Simulation summary

[r2SCAN] Ta3B2 in P4/mbm, substitutional Cu on the Ta site (12-fold site), 8.33% Cu substitution: density of electronic states g(E) within roughly 0.4 eV on either side of the Fermi level = 0.297 states/eV per atom
[HSE06] Sn2Al2Ba3 (100) in Immm, thickness t = 6.9 Å (remark: doubtful: it includes the strain energy of another functional's geometry): surface energy σ = 0.7 J/m2
[LDA] CsRbNa4Ag6P4 in P2/m (remark: doubtful: it includes the strain energy of another functional's geometry): formation energy = -0.3 eV atom⁻¹
[r2SCAN+SOC] Pt2Ti2Mg in P4/mbm, neutral C in an interstitial position, relative to the pure elements, supercell of 30 atoms (remark: doubtful: it includes the strain energy of another functional's geometry): formation energy E_f = 0.1 eV
[r2SCAN+D3(BJ)] Sn2Pt3SeS9 in Cm (remark: doubtful): directional harmonic mean hole mass ⟨1/m_h*⟩⁻¹ = 1.162 m_0
[r2SCAN] Zr2Ti4C5 in C2/m: cell length a = 6.003 angstrom, cell parameter along the b axis = 3.467 angstrom, unit-cell parameter c = 13.63 angstrom
[HSE06] SnAuGd (10-10) in P6_3mc, thickness t = 12.1 Å: computed electronic band gap = 0.0 eV
[HSE06] Sn3PdLa4 in Pmm2, neutral Sn vacancy (site 3 of 3), relative to the pure elements, supercell of 32 atoms (remark: doubtful: it includes the strain energy of another functional's geometry): formation energy E_f = 2.2 eV
[PBEsol] CsCl-type GaRh (110), thickness t = 8.5 Å: surface energy σ = 1.5 J/m2
[r2SCAN] barium vanadium sulfide in Cmc2_1 (remark: doubtful: this method may have relaxed the cell to another structure than the given one): largest on-site spin moment = 0.969 μB
[BEEF-vdW] Al5Rh4Ir in P4/mmm, neutral H in an interstitial position, relative to the pure elements, supercell of 40 atoms (remark: doubtful: it includes the strain energy of another functional's geometry): formation energy E_f = 1.8 eV
[r2SCAN+rVV10] PdTiTe4 in P-3m1, substitutional Zr on the Ti site, 1 out of 4: ΔE_sub = -0.7 eV
[SOGGA] D022 TiAl3 in I4/mmm, Mo substituting for Ti, 1 in 9: ΔE_sub = 0.3 eV
[r2SCAN] MgHg2SSe2 in Cmc21, (010) surface, 7.3 Å film: valence band maximum below the vacuum level = 6.0 eV
[HSE06] CdZnSeTe in Cc: computed minimum direct band gap = 1.684 eV
[HSE06] GeBiGaTe4 in C2/m: density of electronic states g(E) within roughly 0.4 eV on either side of the Fermi level = 0.232 states/eV per atom